DFT results

DFT-PBEsol predicts that the (110) surface of MgTaN2 [P4/mmm] (6.5 Å film) has a density of states within about 0.2 eV of the Fermi level of 0.141 states/eV per atom.

DFT-PBEsol predicts that the (010) surface of Ba2Si3Ge [Imm2] (9.4 Å film) has a density of states within about 0.2 eV of the Fermi level of 0.399 states/eV per atom.

DFT-PBE predicts that InBP$_{2}$ [R3m] has a density of states within about 0.2 eV of the Fermi level of 0.077 states/eV per atom.

revPBE predicts that Ni$_{2}$Cu$_{3}$ [Immm] (remark: doubtful) has a density of states within about 0.2 eV of the Fermi level of 0.749 states/eV per atom.

DFT (LDA) predicts that a (100) film of InSb (about 12 Å thick, with N for the outermost Sb) (remark: doubtful) has a density of states within about 0.2 eV of the Fermi level of 0.299 states/eV per atom.

DFT (LDA) gives a thin (10$\bar{1}$0)-oriented layer of TaMo$_{3}$N$_{4}$ (roughly 7 Å in thickness, outermost N sites occupied by As) a density of states within about 0.2 eV of the Fermi level of 0.644 states/eV per atom.

DFT-PBEsol predicts that the (100) facet of V$_{3}$RuCo$_{2}$Si$_{3}$ [Imm2] (5.8 Å slab) has a density of states within about 0.2 eV of the Fermi level of 1.001 states/eV per atom.

DFT-PBE gives the (001) surface of TiNbN2 [I41/amd] (4.3 Å film) a density of states within about 0.2 eV of the Fermi level of 0.646 states/eV per atom.